Calculated properties

According to r²SCAN, Ce_Ga-doped α-Ga2O3 (R-3c) at 6.25% Ga-site occupancy (2.6×10^21 cm^-3) (periodic neutral impurities, r2SCAN lattice of the undoped host, spin-orbit coupling neglected) (remark: not checked against measurements; dopant states pin the Fermi level, so the carrier count is an estimate) has a dopant-induced VB edge shift (host-core reference) of -0.064 eV, a Bloch spectral weight of the VB edge of 81 %, a Ce share of the VB edge of 4.0 %, a valence band edge spin splitting (minority minus majority) of 0.001 eV, an EC(doped) − EC(undoped) with the host cores aligned of 0.250 eV and a Bloch character retained by the conduction band edge of 84 %.

According to LAK on r2SCAN geometries, the F-43m GaAs host with hafnium incorporated at 3.12% of the gallium lattice positions (6.9×10²⁰ cm⁻³) (periodic neutral impurities, r2SCAN lattice of the undoped host, spin-orbit coupling neglected) (remark: not checked against measurements) has a dopant-induced VB edge shift (host-core reference) of -0.104 eV, a Bloch spectral weight of the VB edge of 95 %, a Hf share of the VB edge of 2.9 %, a valence band edge spin splitting (minority minus majority) of 0.007 eV, an EC(doped) − EC(undoped) with the host cores aligned of 0.026 eV and a Bloch character retained by the conduction band edge of 89 %.

According to TASK on r2SCAN geometries, the F-43m InSb host with germanium incorporated at 3.12% of the indium lattice positions (4.5×10²⁰ cm⁻³) (ordered neutral dopants, r2SCAN+rVV10 lattice parameters of the pristine host, spin-orbit coupling neglected) (remark: not checked against measurements) has a dopant-induced VB edge shift (host-core reference) of -0.032 eV, a Bloch spectral weight of the VB edge of 99 %, a Ge share of the VB edge of 0.3 %, an EC(doped) − EC(undoped) with the host cores aligned of -0.256 eV, a Bloch character retained by the conduction band edge of 79 % and a Ge contribution to the conduction band minimum of 6.5 %.

According to TASK on r2SCAN geometries, the F-43m InP host with aluminum incorporated at 3.12% of the indium lattice positions (6.1×10²⁰ cm⁻³) (ordered neutral dopants, r2SCAN+rVV10 lattice parameters of the pristine host, spin-orbit coupling neglected) (remark: not checked against measurements) has a dopant-induced VB edge shift (host-core reference) of -0.024 eV, a Bloch spectral weight of the VB edge of 98 %, an Al share of the VB edge of 0.3 %, an EC(doped) − EC(undoped) with the host cores aligned of 0.015 eV, a Bloch character retained by the conduction band edge of 100 % and an Al contribution to the conduction band minimum of 0.7 %.